Formula; Space group; Theory; Result
Cs4CaZn3F12; R-3m; r²SCAN; "bulk over shear modulus 2.17; longitudinal sound speed 4.12 km/s; transverse sound speed 2.20 km/s; mean sound speed 2.46 km/s; Debye temperature 284 K; minimum lattice thermal conductivity 0.72 W/(m K)"
C10H8N4O3S; P21; r2SCAN+rVV10; "field gradient Vzz (S) -3.12 ×10²¹ V/m²; field gradient's asymmetry (S) 0.94; quadrupole coupling size (S) 5.23 MHz; highest NQR line (S) 2.97 MHz"
tetragonal GaZn₄Au₃Ba₂; P4̄m2; r²SCAN; "nearest neighbours (Au–Zn) 2.64 Å; nearest neighbours (Zn–Ga) 2.64 Å; nearest neighbours (Ba–Zn) 3.50 Å"
tetragonal FeSr₂O₃I; P4/nmm; r2SCAN+U+rVV10; sizes of spin moments (with spin-orbit coupling, Fe) 3.76 μB
monoclinic zirconium phosphate sulfate; Cc; r²SCAN; mean electron mass 8.00 m_e
BaPdPtZn; R3m; r²SCAN; "absorption of a small sphere in water (400 to 700 nm) 21 μm²/μm³; absorption of a small sphere in water (700 to 1350 nm) 7.4 μm²/μm³"
orthorhombic CuMg₄La; Pmma; r²SCAN; "width of hyperbolic range 0.00 eV; mean interband ε2 from 800 to 2500 nm 47"
hexagonal SnMg₁₅; P6̄m2; r²SCAN; volume 23 Å³/atom